DFT results

Compound & Space group & System & Theory & Result & experiment \\
\hline
Ag4V2O7 & C2/c, no. 15 & - & DFT (r2SCAN) & density ρ 5.84 g/cc; energy above the convex hull of competing phases 29 meV per atom; cohesive energy (E_coh) 4.59 eV/atom & - \\
VWGaB2 & Pmmn, no. 59 & - & DFT (r2SCAN) & density ρ 10.23 g/cc; energy above the convex hull of competing phases 107 meV per atom; cohesive energy (E_coh) 6.02 eV/atom; density of states at the Fermi level 0.29 per eV per atom & - \\
W3TeF16 & P1, no. 1 & - & r2SCAN+rVV10 & density ρ 5.15 g/cc; energy above the convex hull of competing phases 44 meV per atom; cohesive energy (E_coh) 4.74 eV/atom & - \\
LiZr7Zn8 & P4/mmm, no. 123 & - & DFT (r2SCAN) & density ρ 6.75 g/cc; energy above the convex hull of competing phases 33 meV per atom; cohesive energy (E_coh) 3.60 eV/atom; density of states at the Fermi level 0.53 per eV per atom & - \\
Rh2GeAs & Pmn2_1, no. 31 & - & DFT (r2SCAN) & density ρ 9.57 g/cc; energy above the convex hull of competing phases -20 meV per atom; cohesive energy (E_coh) 5.00 eV/atom; density of states at the Fermi level 0.16 per eV per atom & - \\
Hf2B2O7 & Pnma, no. 62 & - & DFT (r2SCAN) & density ρ 7.64 g/cc; energy above the convex hull of competing phases 11 meV per atom; cohesive energy (E_coh) 7.33 eV/atom & - \\
ScNiRhIn & F-43m & - & DFT (r2SCAN) & density ρ 8.41 g/cc; energy above the convex hull of competing phases 57 meV per atom; cohesive energy (E_coh) 4.76 eV/atom; density of states at the Fermi level 0.75 per eV per atom & - \\
MgMo3 & P4/nmm, no. 129 & - & DFT (r2SCAN) & density ρ 7.70 g/cc; energy above the convex hull of competing phases 151 meV per atom; cohesive energy (E_coh) 4.50 eV/atom; density of states at the Fermi level 1.01 per eV per atom & - \\
ZrNbGa4 & Pmc2_1, no. 26 & - & DFT (r2SCAN) & density ρ 7.58 g/cc; energy above the convex hull of competing phases 22 meV per atom; cohesive energy (E_coh) 4.40 eV/atom; density of states at the Fermi level 0.29 per eV per atom & - \\
HfTi6S14 & R-3, no. 148 & - & HSE06+D3 & density ρ 3.58 g/cc; energy above the convex hull of competing phases 53 meV per atom & - \\
Ca4GeTe2 & I-42d, no. 122 & - & r2SCAN+rVV10 & density ρ 4.02 g/cc; energy above the convex hull of competing phases 53 meV per atom; cohesive energy (E_coh) 3.92 eV/atom & - \\
BeMoO4 & P3_121, no. 152 & - & DFT (r2SCAN) & density ρ 3.28 g/cc; energy above the convex hull of competing phases 4 meV per atom; cohesive energy (E_coh) 5.83 eV/atom & - \\
HfMo2O8 & P-31c, no. 163 & - & r2SCAN+U & density ρ 4.66 g/cc; energy above the convex hull of competing phases -7 meV per atom & - \\
TaPd2Pt & I4/mmm, no. 139 & - & DFT (r2SCAN) & density ρ 15.94 g/cc; energy above the convex hull of competing phases 26 meV per atom; cohesive energy (E_coh) 6.05 eV/atom; density of states at the Fermi level 0.37 per eV per atom & - \\
Pt2Nb14N13 & R-3m, no. 166 & - & DFT (r2SCAN) & density ρ 9.40 g/cc; energy above the convex hull of competing phases 46 meV per atom; cohesive energy (E_coh) 6.88 eV/atom; density of states at the Fermi level 0.16 per eV per atom & - \\
Sr2NiF6 & Pbca, no. 61 & - & r2SCAN+U+rVV10 & density ρ 4.84 g/cc; energy above the convex hull of competing phases 20 meV per atom & - \\
Zr12Au4C9Bi6 & P31m, no. 157 & - & DFT (r2SCAN) & density ρ 9.30 g/cc; energy above the convex hull of competing phases 65 meV per atom; cohesive energy (E_coh) 5.99 eV/atom; density of states at the Fermi level 0.25 per eV per atom & - \\
BiAlO3 & R-3 & - & DFT (r2SCAN) & density ρ 6.27 g/cc; energy above the convex hull of competing phases 51 meV per atom; cohesive energy (E_coh) 5.15 eV/atom & BiAlO3 (perovskite, R3c): density 8.201 g/cm³ (from unit-cell volume) \\
LaIrSi & P2_13, no. 198 & - & DFT (r2SCAN) & density ρ 9.05 g/cc; energy above the convex hull of competing phases -68 meV per atom; cohesive energy (E_coh) 6.34 eV/atom; density of states at the Fermi level 0.31 per eV per atom & - \\
TiV4W8Hg2 & C2/m, no. 12 & - & DFT (r2SCAN) & density ρ 14.46 g/cc; energy above the convex hull of competing phases 28 meV per atom; cohesive energy (E_coh) 5.93 eV/atom; density of states at the Fermi level 0.50 per eV per atom & - \\
Zn2NF & I-42d, no. 122 & - & r2SCAN+rVV10 & density ρ 5.23 g/cc; energy above the convex hull of competing phases 33 meV per atom; cohesive energy (E_coh) 3.27 eV/atom & - \\
Cs2Li4O3 & I4/mmm, no. 139 & - & optB86b-vdW & density ρ 4.35 g/cc; energy above the convex hull of competing phases 38 meV per atom & - \\
MnO(PO4) & Pnma, no. 62 & - & r2SCAN+U & density ρ 3.58 g/cc; energy above the convex hull of competing phases 165 meV per atom & - \\
BaSrYCu4O8 & Amm2 & - & DFT (r2SCAN) & density ρ 5.90 g/cc; energy above the convex hull of competing phases 12 meV per atom; cohesive energy (E_coh) 4.98 eV/atom; density of states at the Fermi level 0.16 per eV per atom & - \\
Mo19Si5B16 & P-4m2, no. 115 & - & DFT (r2SCAN) & density ρ 8.13 g/cc; energy above the convex hull of competing phases 7 meV per atom; cohesive energy (E_coh) 6.24 eV/atom; density of states at the Fermi level 0.28 per eV per atom & - \\
Pt2Hg3 & R-3c, no. 167 & - & DFT (r2SCAN) & density ρ 16.47 g/cc; energy above the convex hull of competing phases 140 meV per atom; cohesive energy (E_coh) 2.52 eV/atom; density of states at the Fermi level 0.41 per eV per atom & - \\
Cu7S4 & P1 & - & DFT (r2SCAN) & density ρ 5.54 g/cc; energy above the convex hull of competing phases 33 meV per atom; cohesive energy (E_coh) 3.76 eV/atom; density of states at the Fermi level 0.45 per eV per atom & Cu7S4 (anilite, Pnma): density 5.68 g/cm³ (calculated from X-ray cell) \\
LiNbO3-type ZnTiO3 & R3c & - & r2SCAN+U & density ρ 5.21 g/cc; energy above the convex hull of competing phases 37 meV per atom & ZnTiO3 (R-3): density 5.12 g/cm³ (298 K) \\
GeNCl & R3m, no. 160 & - & r2SCAN+rVV10 & density ρ 4.23 g/cc; energy above the convex hull of competing phases 224 meV per atom; cohesive energy (E_coh) 3.79 eV/atom & - \\
Ba2HgSe2 & P4_2/mcm, no. 132 & - & r2SCAN+rVV10 & density ρ 5.98 g/cc; energy above the convex hull of competing phases 119 meV per atom; cohesive energy (E_coh) 3.92 eV/atom & - \\
Li2CaSiO4 & I-42m & - & r2SCAN+rVV10 & density ρ 3.00 g/cc; energy above the convex hull of competing phases -26 meV per atom; cohesive energy (E_coh) 5.66 eV/atom & - \\
Ag2VO4 & R-3m, no. 166 & non-spin-polarized & DFT (r2SCAN) & density ρ 6.11 g/cc; cohesive energy (E_coh) 4.43 eV/atom; density of states at the Fermi level 0.689 per eV per atom & - \\